crystal; space group; method; plasma energy ħω_p [eV]; Fermi velocity vF (rms) [×10⁵ m/s]; figure of merit ρ0λ [×10⁻¹⁶ Ω m²]; minimum plasma frequency [eV]; maximum plasma frequency [eV]; resistivity × MFP along the best axis [×10⁻¹⁶ Ω m²]
HfBeB; No. 187; r2SCAN; 6.01; 7.15; 9.78; 5.77; 6.13; 9.53
Gd₅Sn₃O; No. 140; r2SCAN; 1.74; 3.11; 53.7; 1.05; 2.00; 41.5